Computed values

With r²SCAN+rVV10, we obtain for XeF2 adsorbed on hydroxylated monoclinic HfO2(-111), with 2.3 terminal OH and 2.3 bridging OH per nm² (coverage 0.76 per nm², intact) (remark: at best metastable, as a reacted form is lower in r2SCAN+rVV10) a shortest F(adsorbate)-Hf(surface) bond length of 2.26 Å and a largest Δd(Xe-F) on adsorption of 0.088 Å.